Computed values

According to r2SCAN + harmonic transition-state theory, O_i diffusion in tetragonal niobium trialuminide (NbAl3) (I4/mmm, #139) (direction of minimum diffusion coefficient: [001]) (remark: not checked against measurements) has a common logarithm of the diffusion constant in m² s⁻¹ at 100 °C of -24.6, a common logarithm of the diffusion constant in m² s⁻¹ at 400 °C of -16.3, a common logarithm of the diffusion constant in m² s⁻¹ at 800 °C of -12.5, an effective activation energy of diffusivity, −kB d(ln D)/d(1/T), at 400 °C of 1.38 eV and a log10 of the diffusion pre-exponential factor D0 (m²/s) at 400 °C of -6.0. According to r2SCAN+rVV10//rev-vdW-DF2, HN(CH3)2* → N(CH3)2* + H* on Si-terminated tetragonal MoSi2(112) with 14.5 preadsorbed Si atoms/nm² (1.24 nm² surface supercell) (remark: not checked against measurements; the surface itself rearranges; the layer rearranges into a higher form than its reference, and a lower one may exist; the layer is metastable) has a reaction energy with each species adsorbed separately of -0.57 eV. According to harmonic transition-state theory on RPBE//rev-vdW-DF2, *CH2C(C)O → *CHC(C)O + *H over Mo(110) has a lg(k_fwd/s⁻¹) at 200 °C of 2.5, a lg(k_fwd/s⁻¹) at 300 °C of 4.4, a lg(k_fwd/s⁻¹) at 400 °C of 5.7 and a log10 of the reverse reaction rate per site in s⁻¹ at unit coverages and 300 °C of 4.9. According to ωB97M-V//ωB97X-D3(BJ), gaseous Ni(EtCp)(OH)⁺ (cation of: (ethylcyclopentadienyl)(hydroxo)nickel) (remark: spin-contaminated) has a spin degeneracy of the electronic ground state of 2. According to ωB97M(2)//PBE0-D3(BJ), the gas-phase reaction Al(CH3CH(CH2)CH3)2Br → AlBr + CH3CH(CH3)CH2CH2CH(CH3)CH3 (remark: not checked against measurements) has a reaction enthalpy ΔrH at T = 298 K of 85.0 kJ/mol. At the HSE06 + Boltzmann transport with a constant relaxation time level, tetragonal LaIr4B4 (P4_2/n, #86) (r2SCAN lattice parameters and atomic positions) (remark: the same calculation in r2SCAN missed its lab check on Hall coefficients for a constant mean free path; so anisotropic that a polycrystal's value can lie far from the mean) shows an ordinary low-field Hall coefficient RH for B ∥ a at 295 K (negative for electrons) of 6.30 ×10⁻¹⁰ m³/C, a low-field ordinary Hall coeff. (295 K, B ∥ c, n-type negative) of -24.9 ×10⁻¹⁰ m³/C and a 295 K ordinary Hall coeff. (low field, avg. over directions, − for electrons, + for holes) of -4.11 ×10⁻¹⁰ m³/C. According to transition-state theory on rev-vdW-DF2//r2SCAN+rVV10, the reaction [C2H3O2]* + MoCl5 → Cl* + [C2H3O2]MoCl4 at a full inhibitor layer of acetic acid (bound by AcOH + NH2* → C2H3O2* + NH3; 4.3 per nm²), less one molecule per cell, on a-Si3N4 with an areal density of 4.3 per nm² for NH2 and 4.3 per nm² for NH (1.16 nm² periodic slab, gas held at 10 Pa) (remark: not checked against measurements; its edge-sharing tetrahedra may be unusually reactive; its electronic state is in doubt; one patch of a glass that a learned potential made; the slab has a lower form; with estimated vibrations) has a log10 of the net turnover frequency in s⁻¹ at 250 °C, neglecting competing reactions of -11.9, a log10 of the net turnover frequency in s⁻¹ at 400 °C, neglecting competing reactions of -9.7 and a log10 of the net turnover frequency in s⁻¹ at 550 °C, neglecting competing reactions of -8.3. At the DD-r2SCAN + one-dimensional multiphonon theory with HSE06 coupling level, a substitutional Be impurity at the Si site in 4H-silicon carbide (hexagonal Si site, spin moment 1 μB in charge state -1 and 0 μB in charge state -2) (remark: the carrier changes its orbital on the way; such values missed their lab check badly, and real capture can be far faster) shows a direct nonradiative multiphonon electron capture cross section at T = 300 K, initial charge state -1 of 1.2e-22 cm². At the r2SCAN+rVV10 level, the reaction O-H* + SiMe3(NMe2) → O-SiMe3* + HNMe2 (first ligand exchange) on amorphous Al2O3 with 7.2 OH/nm² (surface cell area 1.11 nm²) (remark: one patch of a glass that a learned potential made) shows a length of the newly formed Si-O bond in the product of 1.68 Å. According to PBE0-D3(BJ), the gas-phase reaction Fe(CO)4(PMe3) → Fe(CO)4 + PMe3 (remark: this method missed its lab check; a ground state's spin is unsure) has a BDE at 298 K of 204.3 kJ/mol and a reaction entropy ΔSr (298 K, 1 bar) of 208 J/(mol K). According to HSE06, a substitutional Ga impurity at the Si site next to a substitutional N impurity at the O site in quartz (silica) (P3_221, #154) (charge +1, spin 1/2, about C1 symmetry, nucleus: O with 2 Si at 1.59 to 1.63 Å, 2.72 Å from the atom with the most spin) has an atomic p spin population ρp (PAW sphere) of 0.018 electrons. At the DD-r2SCAN level, Au on Hf's site in monoclinic HfO2 (P21/c) (in its lowest form at each charge) (remark: not checked against measurements) shows a relaxation volume in charge state +2 with the Fermi level at the valence band maximum of -0.7 Å^3 and a relaxation volume for q = +2, EF at the CBM of 1.8 Å^3.